Computed values

With r2SCAN+rVV10, we obtain for the reaction O-H* + B(OEt)3 → O-B(OEt)2* + EtOH (first ligand exchange) on α-cristobalite SiO2(101) with single silanols (one OH per surface Si) at 4.9 per nm² (1.63 nm² cell) a R(H-O) in the transition-state geometry, new bond of 1.11 angstrom, a R(B-O) in the transition-state geometry, new bond of 1.59 angstrom, a transition-state interatomic distance of the O–H bond broken in the reaction of 1.31 angstrom, a transition-state interatomic distance of the B–O bond broken in the reaction of 1.54 angstrom and a lower bound on ν‡ (imaginary mode, absolute value) of 548 cm^-1.